## rutile GeO2 [P42/mnm]
diffusion Monte Carlo on cohesion (with LDA's fixed nodes) results
cohesive energy E_coh from diffusion quantum Monte Carlo: 5.06 eV/atom
experimental value: cohesive energy 340.9 kcal/mol (rutile)

## BaTe2 [I4/mcm]
diffusion Monte Carlo on cohesion (with LDA's fixed nodes) results
cohesive energy E_coh from diffusion quantum Monte Carlo: 3.70 eV/atom

## Li2CaI4 [Cmmm]
diffusion Monte Carlo on cohesion (with LDA's fixed nodes) results
cohesive energy E_coh from diffusion quantum Monte Carlo: 3.10 eV/atom

## K2S2 [P-62m]
diffusion Monte Carlo on cohesion (with LDA's fixed nodes) results
cohesive energy E_coh from diffusion quantum Monte Carlo: 3.00 eV/atom

## SrCa2Sb2 [P-3m1]
diffusion Monte Carlo on cohesion (with LDA's fixed nodes) results
cohesive energy E_coh from diffusion quantum Monte Carlo: 3.31 eV/atom

## Ba(BF4)F [Pmn21]
diffusion Monte Carlo on cohesion (with LDA's fixed nodes) results
cohesive energy E_coh from diffusion quantum Monte Carlo: 5.40 eV/atom

## ilmenite NaSbO3
diffusion Monte Carlo on cohesion (with LDA's fixed nodes) results
cohesive energy E_coh from diffusion quantum Monte Carlo: 4.32 eV/atom

## K6MgCl8 [Fm-3m]
diffusion Monte Carlo on cohesion (with LDA's fixed nodes) results
cohesive energy E_coh from diffusion quantum Monte Carlo: 3.44 eV/atom

## YSb3S6 [P21/m]
diffusion Monte Carlo on cohesion (with LDA's fixed nodes) results
cohesive energy E_coh from diffusion quantum Monte Carlo: 3.802 eV/atom

## Li4(OH)3Br [P21/m]
diffusion Monte Carlo on cohesion (with LDA's fixed nodes) results
cohesive energy E_coh from diffusion quantum Monte Carlo: 3.87 eV/atom

## rhombohedral YOF [R-3m]
diffusion Monte Carlo on cohesion (with LDA's fixed nodes) results
cohesive energy E_coh from diffusion quantum Monte Carlo: 6.906 eV/atom

## mullite-type Al5O6(BO3)
diffusion Monte Carlo on cohesion (with LDA's fixed nodes) results
cohesive energy E_coh from diffusion quantum Monte Carlo: 6.50 eV/atom

## C6H5N3 [P21/m]
diffusion Monte Carlo on cohesion (with LDA's fixed nodes) results
cohesive energy E_coh from diffusion quantum Monte Carlo: 5.01 eV/atom

## SbB3O6 [C2]
diffusion Monte Carlo on cohesion (with LDA's fixed nodes) results
cohesive energy E_coh from diffusion quantum Monte Carlo: 6.08 eV/atom

## KNaMg2Si4O10F2 [C2/m]
diffusion Monte Carlo on cohesion (with LDA's fixed nodes) results
cohesive energy E_coh from diffusion quantum Monte Carlo: 5.81 eV/atom

## PbZrO4 [I41/a]
diffusion Monte Carlo on cohesion (with LDA's fixed nodes) results
cohesive energy E_coh from diffusion quantum Monte Carlo: 5.73 eV/atom